Formula, Space group, Case, Method, Remark, Conduction band minimum below the vacuum level [eV], expt.
Pb2ZrTiO6, Amm2, "(0 1 0)-oriented surface, film thickness 12.0 Å", DFT-LDA, -, 3.07, -
ZnS, -, "thin (10-10)-oriented layer, ca. 13 Å thick, outermost sulfur exchanged for tellurium", GGA-PBEsol, -, 3.76, -
ordered Mg2Si0.5Ge0.5, R-3m, "(11-20)-oriented surface, film thickness 4.5 Å", GGA-PBEsol, -, 3.41, -
MnBi2Te4, R-3m, "isolated sheet, 2 layers thick", HSE, -, 3.88, -
rock-salt ScN, Fm-3m, "(001) surface, 4.5 Å film", GGA-PBE, -, 2.85, -
Bi2Te3, R-3m, "isolated sheet, 1L", TPSS, -, 4.29, Bi2Te3 (R-3m): electron affinity 5.2 eV
fluorite-type SrF2, -, "(1 1 1)-oriented surface, film thickness 16.6 Å", PBE+D4, -, 1.24, -
Cd2Hg3SeTe4, Imm2, "(100) surface, 9.1 Å film", LAK, -, 4.03, -
2H-WTe2, -, "isolated sheet, 2 layers thick", rev-vdW-DF2, -, 3.84, -
Bi2BrI2Cl3, -, isolated sheet, PBE+D3(BJ), doubtful, 4.24, -
YSc2InN4, I-4m2, "(1 0 0)-oriented surface, film thickness 9.3 Å", GGA-PBEsol, -, 2.78, -
ordered GeSe0.25S0.75, -, isolated sheet, HSEsol, -, 3.06, -
ordered MoS0.5Se1.5, C2/m, "isolated sheet, 1L", PBE0@PBE, doubtful, 3.30, -
Li3AgCl3Br, I4mm, "(1 0 0)-oriented surface, film thickness 5.2 Å", GGA-PBE, -, 3.12, -
SiO2, Pna21, "(1 0 0)-oriented surface, film thickness 10.2 Å", revPBE, -, 4.26, SiO2 (amorphous): electron affinity 0.9 eV (298 K)
Cu2InAlO4, R-3m, "(11-20) surface, 4.6 Å film", RPBE+D3, -, 3.90, -